Computed values

Crystal  Case  Theory  Remark  Core-level Mo 3d5/2 binding energy (from the Fermi level, calibrated to one measured line) [eV]  Core-level Mo 3d5/2 binding-energy shift (relative to the substrate's own line) [eV]
bare (110)-oriented molybdenum surface  surface Mo atom (bonded to 10 Mo, and to C of the adsorbate; 0.1 Å above the adsorbate-free surface's top heavy atom) beside intact adsorbed CF2, coverage = 0.89/nm2  PBEsol ΔSCF on r2SCAN+rVV10 geometries  its lab check passed, but had no case like this; at best metastable, as a reacted form is lower  227.65  -0.25